InGaZnO4 quenched into the amorphous state at 3 K ps⁻¹, O atom (bonded to 2 In and 1 Ga at 1.83 to 2.12 Å), defect-free, quenched sample 5 by LAK on r2SCAN geometries (remark: such values missed their lab check; a learned potential made the glass) => ¹⁷O QCC (C_Q) 3.54 MHz